DFT results

ωB97X-D3(BJ) gives the reactant complex of the gas-phase addition MoOF4 + NH3 → Mo(NH2)(OH)F4 (singlet) a r(H–N) of the scissile bond of 1.02 Å, a bond order (Mayer) of the H–N bond broken on going from reactants to products of 0.96, a r(Mo–N) for the bond made in the reaction of 2.26 Å, a bond order (Mayer) of the Mo–N bond formed on going from reactants to products of 0.55, a r(H–O) for the bond made in the reaction of 2.85 Å and a bond order (Mayer) of the H–O bond formed on going from reactants to products of 0.00.

ωB97X-D3(BJ) gives the product complex of the gas-phase reaction Si(CH3)3(NHSi(CH3)3) + Si(NH2)(OSiH3)3 → Si(CH3)3(NHSi(OSiH3)3) + Si(CH3)3(NH2) (singlet; second reactant: a molecular model of an amino group on oxide; surface modeled: silicon oxynitride) a r(H–N) for the bond made in the reaction of 1.01 Å and a bond order (Mayer) of the H–N bond formed on going from reactants to products of 0.94.

ωB97X-D3(BJ) predicts that an intermediate of the gas-phase reaction HN(CH3)2 + Si(OCH3)(OSiH3)3 → CH3OH + Si(OSiH3)3(N(CH3)2) (singlet, whose only reacting bonds are the old H-N and the new Si-N; second reactant: a molecular model of a methoxy group; surface modeled: silica) has a r(H–N) of the scissile bond of 1.08 Å, a bond order (Mayer) of the H–N bond broken on going from reactants to products of 0.77, a r(Si–O) of the scissile bond of 2.68 Å, a bond order (Mayer) of the Si–O bond broken on going from reactants to products of 0.06, a r(H–O) for the bond made in the reaction of 1.56 Å and a bond order (Mayer) of the H–O bond formed on going from reactants to products of 0.21.

ωB97X-D3(BJ) gives the gas-phase reaction HfCpCl3 + cyclo[NHSiH2NHSiH2] → Hf(cyclo[NSiH2NHSiH2])Cl3 + CpH (second reactant: a molecular model of a silazane ring of two Si; surface modeled: silicon nitride) (remark: a structure keeps a stray imaginary mode) a H–N bond length (reacting bond, second reactant) of 1.00 Å and a Mayer bond order of the reacting H-N bond in the second reactant of 0.96.